DFT results

According to r2SCAN ΔSCF on r2SCAN+rVV10 geometries, a surface Mo atom (bonded to O and 10 Mo, and to Cl of the adsorbate; 1.1 Å below the adsorbate-free surface's top heavy atom) beside reacted AlMe2Cl (split into CH3AlCl (on Mo and O) and CH3 (on Mo)) on p(2×1)-O/Mo(110) (0.5 ML, threefold hollow) (surface coverage 0.89 nm⁻²) (remark: its lab check passed, but had no case like this; other products may be lower) has a Mo 3d5/2 BE (vs. EF, one-point calibration to experiment) of 227.90 eV, a Mo 3d5/2 binding energy shift relative to the substrate peak of 0.01 eV, a Mo 3d5/2 XPS shift due to initial-state effects, measured from the substrate's own peak of 0.19 eV and a screening component of the substrate-referenced molybdenum 3d5/2 binding-energy shift of -0.18 eV.